Formula & Space group & Case & Functional & Remark & Result \\
\hline
hydroxylated m-ZrO2(-111), bridging OH coverage 4.5 nm⁻² & - & HfCl4 adsorbed on a full inhibitor layer of butanethiol (bound by BuSH + OH* → C4H9S* + H2O; 3.0 per nm²), less one molecule per cell,, 1.33 nm² cell & r2SCAN+rVV10 & - & nearest-neighbor distance from the molecule's Cl to surface Zr 2.68 Å; shortest Hf–S distance between the molecule and an inhibitor (Hf in the molecule, S in the inhibitor) 2.57 Å; nearest-neighbor distance from the molecule's Hf to surface O 2.12 Å; Hf height of the precursor above the pristine layer's top heavy atom -2.8 Å; net Bader charge of the adsorbed molecule -0.18 e \\
iridium monosilicide (IrSi) & Pnma & O bound to the Si vacancy, O next to 2 Si and 1 Ir & PBEsol on rescaled r2SCAN geometries & not checked against measurements & binding energy E_b between the vacancy and the O interstitial (zero-point vibrations omitted, positive if binding is favourable) 1.20 eV; trapping energy of interstitial oxygen at the vacancy (positive if trapping is favourable, including r2SCAN zero-point energy) 1.24 eV \\
rock-salt AlN co-doped with 12.5 at.% Mg and 12.5 at.% Zr (cation basis) & - & stress-free, one quasi-random Al36Mg6Zr6N48 cell & GGA-PBEsol & the same calculation in r2SCAN+rVV10 missed its lab check & ΔE vs. wurtzite (B4) 89.5 meV per formula unit \\
corundum (alumina) & - & S substitutional on O, neutral & r²SCAN & - & S off-centering distance d_off 0.12 Å \\
NbAs & I41md & free-standing 1.18 nm thick (001) film, 8 atomic layers, unlike faces with the top one Nb-terminated, with 8.3 H atoms/nm² adsorbed in an ordered layer on the top face, 300 K, current along the less conductive in-plane <100> axis, by projection on atomic spheres & r²SCAN & magnetic here, unlike the bulk, perhaps spuriously; functionals differ widely on its moments & G_layer/G_total (ballistic, layer 6 from the top, As) 2.6 %; G_layer/G_total (ballistic, layer 7 from the top, Nb) 16.5 %; G_layer/G_total (ballistic, layer 8 from the top, As) 15.6 % \\
the gas-phase reaction FeCpH(CO)2 → FeCp(CO)2 + H & - & - & PBE0-D3(BJ) & - & Fe-H bond length to the leaving ligand in the reactant 1.479 Å; Wiberg-Mayer bond order to the leaving group (total) 0.63; compliance-based force constant of the bond that breaks 242 N/m; net Bader charge on the leaving group in the reactant -0.15 e; electronic dissociation energy to unrelaxed fragments 268 kJ mol⁻¹ \\
hexagonal gallium nitride & - & Ni substitutional on Ga, charge -1, spin 1, about C1 symmetry & PBEsol on HSE06 geometries & - & net spin magnetization summed over all Ga sites 0.05 electrons; net spin magnetization summed over all N sites 0.49 electrons; net spin magnetization summed over all Ni sites 1.46 electrons \\
heavily doped InAs (F-43m) with 3.12% substitution of In by Mg ([Mg] = 5.6×10²⁰ cm⁻³) & - & periodic array of neutral dopants, at the undoped r2SCAN+rVV10 lattice, no spin-orbit coupling & LAK on r2SCAN geometries & not checked against measurements & M_rms·V_cell for dopant scattering of holes (q = 0.52 Å⁻¹, states 0.24 eV from E_v) 14 eV Å³ \\
GeH(OH)2 + H⁺ + 2e⁻ channel in the electron ionization of gas-phase GeH2(OH)2 & - & - & ωB97M-V//ωB97X-D3(BJ) & not checked against measurements & 0 K thermochemical limit for the reaction 16.92 eV \\
CsCl-type RuAl(110) / 6 atomic planes of rock-salt TiN(001) / CsCl-type RuAl(110) junction & - & listed from the bottom up, matched at 7:10:7 surface cells, strained by up to 0.9%, each crystal's close-packed rows turned from the last one's by 9° then 9° & RPBE & the same calculation in r2SCAN missed its lab check; an idealized interface & W_adh of the upper RuAl on TiN 1.56 J/m^2 \\
transition state in the aqueous cleavage of the Si-O bond of Si(CH3)3-OH (a cluster model of a low-k organosilicate) by H3PO4 & - & 3 further explicit waters, etchant at 1 mol/L, direct path with no adduct; at this point: Si-O forms and Si-O breaks & ωB97M-V/SMD//B3LYP-D4 & a structure keeps a stray imaginary mode & WBI of the Si–O bond to the leaving group 0.46; intrinsic atomic orbital partial charge on the central silicon atom 1.52 e; net atomic charge of the leaving O from IAO population analysis -0.71 e; WBI of the forming Si–O bond 0.18 \\
gaseous YCl2(OiPr) & - & name: dichloro(isopropoxo)yttrium & ωB97M-V//ωB97X-D3(BJ) & - & O 2p character of the vertically ionized orbital 60 %; C 2p character of the vertically ionized orbital 15 %; H 1s character of the vertically ionized orbital 11 %; Cl 3p character of the vertically ionized orbital 8 %; root-mean-square orbital radius r_rms of the electron removed by vertical ionization 1.8 Å \\
gas-phase dissociative ionization e⁻ + Sr(allyl)2 → Sr(allyl)⁺ + allyl + 2 e⁻ & - & - & ωB97M-V//ωB97X-D3(BJ) & not checked against measurements & 0 K thermochemical limit for the reaction 7.37 eV \\
cadmium telluride (CdTe) & F-43m & (111) face, 18.9 Å slab, with a stepped cut in a cell of 9.27 × 9.27 Å at 60°, on one of the slab's two faces, for the Te atom 0.85 Å below the outermost atom & r²SCAN & may depend on the slab's thickness & Bader effective charge Q -0.55 e; d_min(Te-Cd) 2.787 Å \\
non-crystalline Si3N4 with areal densities of 4.3 F and 4.3 NH per square nanometre & - & tetrakis(dimethylamido)hafnium adsorbed, 1.16 nm² cell & transition-state theory on rev-vdW-DF2//r2SCAN+rVV10 & not checked against measurements; one patch of a glass that a learned potential made; the slab has a lower form & k_B T² d ln k_des/dT for molecular desorption at 250 °C 1.03 eV; common logarithm of k_des in s⁻¹ for the molecularly adsorbed species leaving intact at 150 °C 9.7; common logarithm of k_des in s⁻¹ for the molecularly adsorbed species leaving intact at 250 °C 12.0 \\
amorphous In2O3 (a-In2O3) & - & In atom (neighbours O at 2.10, 2.14, 2.22, 2.25, 2.29 and 2.30 Å; nearest metal In at 3.25 Å), defect-free, quenched sample 3 & LAK ΔSCF on r2SCAN geometries & not checked against measurements; a learned potential made the glass & In 3d binding energy relative to the average for indium in the defect-free film 0.24 eV \\
first intermediate in the aqueous cleavage of the Si-Si bond of Si(SiH3)(PH2)(OH)-SiH3 (a cluster model of silicon with phosphorus) by OH⁻ & - & 3 further explicit waters, etchant at 1 mol/L, associative path; at this point: adduct & B3LYP-D4/C-PCM & - & Si–Si_LG distance (LG: leaving group) 2.353 Å \\
TiP-type HfP & P63/mmc & r2SCAN structure & LAK & - & Sharvin conductance per unit area through the (0001) plane 0.224 ×10¹⁵ S/m²; Sharvin conductance per unit area through the (10-10) plane 0.324 ×10¹⁵ S/m²; Sharvin conductance per unit area through the (11-20) plane 0.330 ×10¹⁵ S/m²; Sharvin conductance per unit area through the (10-11) plane 0.319 ×10¹⁵ S/m² \\
Ca-doped polar orthorhombic HfO2 (Pca2₁) with Ca on 3.12% of cation sites and charge-compensating vacancies on 1.56% of O sites & - & (111) film at +1% biaxial strain, one quasi-random Hf31CaO63 cell, uniform polarization reversal with the polar and spacer layers swapping roles & HSE06 on r2SCAN+rVV10 geometries & another path to the same state is lower & calculated band gap (at the transition state) 5.45 eV \\
gas-phase dissociative ionization e⁻ + V(iPr)Cl3 → V(iPr)Cl2⁺ + Cl + 2 e⁻ & - & - & ωB97M-V//ωB97X-D3(BJ) & not checked against measurements & 0 K thermochemical limit for the reaction 11.40 eV \\
polar orthorhombic (Pca21) Hf0.5Zr0.5O2 with Al on 12.5% of the cation sites and Ta on 12.5% of the cation sites & - & stress-free, one quasi-random Hf12Zr12Al4Ta4O64 cell, single domain, axis 1 the long one and 3 along the polarization as counted from fluorite & r²SCAN & not checked against measurements; the polar phase is strongly distorted & elastic stiffness C11 73 GPa; elastic stiffness C22 344 GPa; elastic stiffness C33 318 GPa; elastic stiffness C23 114 GPa; elastic stiffness C13 -9 GPa; elastic stiffness C12 60 GPa \\
bare Ru(0001) & - & tricarbonyl(1,3-cyclohexadiene)ruthenium adsorbed on a full inhibitor layer of acetic acid (bound by AcOH → C2H3O2* + ½ H2; 7.6 per nm²), 1.57 nm² cell & r2SCAN+rVV10 & - & nearest molecule-to-inhibitor H-H distance 2.27 Å; Ru height of the precursor above the pristine layer's top heavy atom 4.3 Å; net Bader charge of the adsorbed molecule -0.01 e \\
amorphous In-Ga-Zn oxide (In:Ga:Zn = 3:1:2) & - & O atom (bonded to 1 In and 2 Ga; 3.69 Å from the defect) at interstitial H (charge +1; as a hydroxyl; nearest metals Zn at 2.3 Å, Zn at 2.4 Å, In at 2.6 Å, In at 2.6 Å and In at 2.8 Å) & r²SCAN & such values missed their lab check; a learned potential made the glass & C_Q (e²qQ/h) of ¹⁷O 5.22 MHz; η_Q 0.25 \\
an isolated pair of neutral Sr and Pb atoms & - & lowest electronic state found, positive if the Pb end is positive & scalar-relativistic r2SCAN & - & dipole moment with the atoms 0.35 Å apart -3.76 D; dipole moment with the atoms 0.4 Å apart -3.83 D; dipole moment with the atoms 0.45 Å apart -0.70 D; dipole moment with the atoms 0.5 Å apart -1.62 D; dipole moment with the atoms 0.6 Å apart -4.09 D; dipole moment with the atoms 0.7 Å apart -6.03 D \\